DFT results

| Formula | Functional | Remark | Result |
|---|---|---|---|
| a single F adatom on Rh(110) | transition-state theory on r2SCAN+rVV10 with PBEsol's prefactor | this method missed its lab check on barriers; the slab's magnetism may be an artefact; only a scale, as the barrier is under 3 kT | k_hop per path along the easiest direction (T = 400 °C) 5.1e+11 s⁻¹ |
| single bismuth adatom supported on monolayer PtSe2 in the 1T phase | transition-state theory on HSE06//r2SCAN+rVV10 with r2SCAN+rVV10's prefactor | the same calculation in r2SCAN+rVV10 missed its lab check on barriers | k_hop per path along the easiest direction (T = 25 °C) 6.8e+09 s⁻¹; k_hop per path along the easiest direction (T = 100 °C) 2.3e+10 s⁻¹; k_hop per path along the easiest direction (T = 250 °C) 9e+10 s⁻¹ |
| Ge_1 on Pd(111) | transition-state theory on PBEsol | the same calculation in r2SCAN+rVV10 missed its lab check on barriers | k_hop per path along the easiest direction (T = 25 °C) 6.1e+08 s⁻¹; k_hop per path along the easiest direction (T = 100 °C) 3.3e+09 s⁻¹; k_hop per path along the easiest direction (T = 250 °C) 2.3e+10 s⁻¹; k_hop per path along the easiest direction (T = 400 °C) 6.7e+10 s⁻¹ |
| a single Pt adatom on W(110) under 3% of biaxial compression | transition-state theory on r2SCAN+rVV10 | not checked against measurements | k_hop per path along the easiest direction (T = 25 °C) 1.9 s⁻¹; k_hop per path along the easiest direction (T = 100 °C) 440 s⁻¹; k_hop per path along the easiest direction (T = 250 °C) 210000 s⁻¹; k_hop per path along the easiest direction (T = 400 °C) 6.5e+06 s⁻¹ |
| isolated Nb adatom on the bare GaN(10-10) surface | transition-state theory on PBEsol with r2SCAN+rVV10's prefactor | the same calculation in r2SCAN+rVV10 missed its lab check on barriers; the adatom is metastable, as it's lower once it enters or rearranges the surface; assumes that the spin changes freely along the path | k_hop per path along the easiest direction (T = 25 °C) 9.7e-15 s⁻¹; k_hop per path along the easiest direction (T = 100 °C) 2.6e-09 s⁻¹; k_hop per path along the easiest direction (T = 250 °C) 0.0041 s⁻¹; k_hop per path along the easiest direction (T = 400 °C) 11 s⁻¹ |
| a single Zn adatom on Si(100)-(2×1), with one H on each dimer atom | transition-state theory on PBEsol with r2SCAN+rVV10's prefactor | the same calculation in r2SCAN+rVV10 missed its lab check on barriers | k_hop per path along the easiest direction (T = 25 °C) 8.5e+07 s⁻¹; k_hop per path along the easiest direction (T = 100 °C) 8.8e+08 s⁻¹; k_hop per path along the easiest direction (T = 250 °C) 1.3e+10 s⁻¹; k_hop per path along the easiest direction (T = 400 °C) 5.5e+10 s⁻¹ |
| Ta/Al(111) (single adatom, 1.5% biaxial compression) | transition-state theory on RPBE | not checked against measurements; the prefactor is assumed, and may be tenfold off | k_hop per path along the easiest direction (T = 25 °C) 1.4e+11 s⁻¹; k_hop per path along the easiest direction (T = 100 °C) 3.7e+11 s⁻¹ |
| a single Ni adatom on Cu(110) | transition-state theory on r2SCAN+rVV10 | this method missed its lab check on barriers | k_hop per path along the easiest direction (T = 25 °C) 8.8e+06 s⁻¹; k_hop per path along the easiest direction (T = 100 °C) 1.1e+08 s⁻¹; k_hop per path along the easiest direction (T = 250 °C) 2e+09 s⁻¹; k_hop per path along the easiest direction (T = 400 °C) 1e+10 s⁻¹ |
| Fe_1 on Pt(111) | transition-state theory on PBEsol with r2SCAN+rVV10's prefactor | the same calculation in r2SCAN+rVV10 missed its lab check on barriers | k_hop per path along the easiest direction (T = 25 °C) 5.3e+08 s⁻¹; k_hop per path along the easiest direction (T = 100 °C) 3.1e+09 s⁻¹; k_hop per path along the easiest direction (T = 250 °C) 2.3e+10 s⁻¹; k_hop per path along the easiest direction (T = 400 °C) 7e+10 s⁻¹ |
| lone W adatom on the Pb-alloyed Ta(110) surface, with Pb in 25% of top-layer sites | transition-state theory on PBEsol with r2SCAN+rVV10's prefactor | not checked against measurements; the adatom is metastable, as it's lower once it enters or rearranges the surface; the added element's arrangement is assumed | k_hop per path along the easiest direction (T = 25 °C) 1.4e-15 s⁻¹; k_hop per path along the easiest direction (T = 100 °C) 4.3e-10 s⁻¹; k_hop per path along the easiest direction (T = 250 °C) 0.00075 s⁻¹; k_hop per path along the easiest direction (T = 400 °C) 2.2 s⁻¹ |
| a single Al adatom on monolayer WS2 under 3% of biaxial tension | transition-state theory on rev-vdW-DF2 with r2SCAN+rVV10's prefactor | the same calculation in r2SCAN+rVV10 missed its lab check on barriers | k_hop per path along the easiest direction (T = 25 °C) 3.1e+08 s⁻¹; k_hop per path along the easiest direction (T = 100 °C) 2.1e+09 s⁻¹; k_hop per path along the easiest direction (T = 250 °C) 1.9e+10 s⁻¹; k_hop per path along the easiest direction (T = 400 °C) 6.3e+10 s⁻¹ |
| F_1 on Nb(110) | transition-state theory on RPBE with r2SCAN+rVV10's prefactor | the same calculation in r2SCAN+rVV10 missed its lab check on barriers | k_hop per path along the easiest direction (T = 25 °C) 3.2e+10 s⁻¹; k_hop per path along the easiest direction (T = 100 °C) 8.5e+10 s⁻¹ |
| adsorbed Al monomer on Mo(110) stretched biaxially by 3% | transition-state theory on RPBE with r2SCAN+rVV10's prefactor | not checked against measurements | k_hop per path along the easiest direction (T = 25 °C) 150000 s⁻¹; k_hop per path along the easiest direction (T = 100 °C) 4.6e+06 s⁻¹; k_hop per path along the easiest direction (T = 250 °C) 2.3e+08 s⁻¹; k_hop per path along the easiest direction (T = 400 °C) 2.1e+09 s⁻¹ |
| one Ge adatom on TiN(111) fully covered with NH at the bulk-continuation N sites | transition-state theory on RPBE with r2SCAN+rVV10's prefactor | the same calculation in r2SCAN+rVV10 missed its lab check on barriers; an idealized termination | k_hop per path along the easiest direction (T = 25 °C) 4100 s⁻¹; k_hop per path along the easiest direction (T = 100 °C) 270000 s⁻¹; k_hop per path along the easiest direction (T = 250 °C) 3.2e+07 s⁻¹; k_hop per path along the easiest direction (T = 400 °C) 4.6e+08 s⁻¹ |
| a single Cl adatom on Ag(100) | transition-state theory on PBEsol with r2SCAN+rVV10's prefactor | the same calculation in r2SCAN+rVV10 missed its lab check on barriers; only a scale, as the barrier is under 3 kT | k_hop per path along the easiest direction (T = 400 °C) 1e+11 s⁻¹ |
| single boron adatom supported on monolayer ZrS2 in the 1T phase | transition-state theory on r2SCAN+rVV10 | this method missed its lab check on barriers; may depend on the cell and k-mesh | k_hop per path along the easiest direction (T = 25 °C) 14000 s⁻¹; k_hop per path along the easiest direction (T = 100 °C) 870000 s⁻¹; k_hop per path along the easiest direction (T = 250 °C) 9.3e+07 s⁻¹; k_hop per path along the easiest direction (T = 400 °C) 1.2e+09 s⁻¹ |